Formula	Symmetry	Theory	Result
LaMn7O12	C2/m	r2SCAN+U	maximum ρλ over the transport axes 59.4 ×10⁻¹⁶ Ω m²; spin polarization P of the electric current 100 %
C2CoGaV4	P-6m2	r2SCAN	maximum ρλ over the transport axes 63.0 ×10⁻¹⁶ Ω m²
Ca2Ga2Ru	Immm	r2SCAN	maximum ρλ over the transport axes 28.8 ×10⁻¹⁶ Ω m²
AsGeS2Sc4	P2/m	r2SCAN	maximum ρλ over the transport axes 22.9 ×10⁻¹⁶ Ω m²
TiTaB	Cmcm	r2SCAN	maximum ρλ over the transport axes 23.3 ×10⁻¹⁶ Ω m²; spin polarization P of the electric current 21 %
Au2CHf4N	P-3m1	r2SCAN	maximum ρλ over the transport axes 40.5 ×10⁻¹⁶ Ω m²
CaCu	P63/mmc	r2SCAN+rVV10	maximum ρλ over the transport axes 17.6 ×10⁻¹⁶ Ω m²
MgZr3	P4/mmm	r2SCAN	maximum ρλ over the transport axes 18.2 ×10⁻¹⁶ Ω m²
IrRh3Zn2	P4/mmm	r2SCAN	maximum ρλ over the transport axes 13.6 ×10⁻¹⁶ Ω m²
Hf5PdRu4	P4/mmm	r2SCAN	maximum ρλ over the transport axes 16.7 ×10⁻¹⁶ Ω m²
InLa4Mg	C2/m	r2SCAN	maximum ρλ over the transport axes 28.7 ×10⁻¹⁶ Ω m²; spin polarization P of the electric current 0.0 %
HfTiGe	I4/mmm	r2SCAN	maximum ρλ over the transport axes 40.3 ×10⁻¹⁶ Ω m²